Computed values

* Ba4Ga3Sn (#25): r²SCAN states at Fermi level with spin-orbit coupling 0.62 per eV per atom
* Rb3Cu2NiCl9 (#164): r²SCAN+U site moments (Cu) 0.53 μB, site moments (Ni) -1.60 μB
* Li2PuPN (#140): r²SCAN field gradient Vzz (N) 1.12 ×10²¹ V/m², field gradient's asymmetry (N) 0.27, quadrupole coupling size (N) 0.554 MHz, highest NQR line (N) 0.452 MHz
* Y2Rh2Sn3 (C2/m): HSE06 theoretical band gap 0.00 eV
* Sr2CoFeO6 (I4/mmm): HSE06 theoretical gap of one spin 1.69 eV
* MgHfCo2 (P4/mmm): r²SCAN interband ε2 (0.5 eV) 13, interband ε2 (0.75 eV) 12, interband ε2 (1 eV) 15, interband ε2 (1.25 eV) 20, interband ε2 (1.5 eV) 26, interband ε2 (2 eV) 24
* Y2Pd3AgGa4 (#115): r²SCAN states at the Fermi level per eV per atom of its element (Y 4d) 0.87, states at the Fermi level per eV per atom of its element (Pd 4d) 0.24, states at the Fermi level per eV per atom of its element (Ag 4d) 0.096, states at the Fermi level per eV per atom of its element (Ga 4s) 0.038, states at the Fermi level per eV per atom of its element (Ga 4p) 0.55
* CuMg2InSe4 (Cm): r²SCAN+rVV10 electron density of states mass 0.12 m_e, effective density of conduction states at 300 K 1e+18 per cm³, distance to the next conduction band 1.90 eV, hole mass 0.88 m_e, hole density of states mass 2.7 m_e, effective density of valence states at 300 K 1.1e+20 per cm³